{"compound": "hydroxylated α-Al2O3(0001) surface with 15.3 bridging OH groups per nm²", "system": "ordered monolayer of the silanetriol C6H8O3Si (O-H* + R-Si(OH)3 → O-Si(OH)2R* + H2O, R = phenyl), 3.41 molecules/nm², 2 per cell", "method": "optB88-vdW on rev-vdW-DF2 geometries", "remark": "this kind of calculation missed its lab check; such changes were mostly too negative; the silanes aren't cross-linked", "change in work function on coating (the step in the vacuum level, with no band bending) [eV]": 0.31}
{"compound": "bare Mo(110)", "system": "ordered monolayer of the carboxylic acid C13H10O2 (R-COOH → RCOO* + ½ H2, R = biphenyl-4-yl), 4.77 molecules per nm², 2 per cell", "method": "BEEF-vdW on rev-vdW-DF2 geometries", "remark": "this kind of calculation missed its lab check; such changes were mostly too negative", "change in work function on coating [eV]": -1.80}
{"compound": "bare (-111)-oriented monoclinic HfO2 surface", "system": "ordered monolayer of the thiol C12H26S (R-SH → RS* + H*, R = dodecyl, H* on a surface anion), 4.58 molecules/nm², 2 per cell", "method": "rev-vdW-DF2", "remark": "this kind of calculation missed its lab check; such changes were mostly too negative; protons moved, so the layer isn't quite the equation's product", "change in work function on coating (the step in the vacuum level, with no band bending) [eV]": -0.71}
{"compound": "bare (101)-oriented anatase TiO2 substrate", "system": "ordered monolayer of the phosphonic acid C2H7O3P (R-PO(OH)2 → RPO3H* + H*, R = ethyl, H* on a surface anion), 2.58 molecules/nm², 1 per cell", "method": "r2SCAN+rVV10 on rev-vdW-DF2 geometries", "remark": "this kind of calculation missed its lab check; such changes were mostly too negative", "change in work function on coating (the step in the vacuum level, with no band bending) [eV]": -1.59}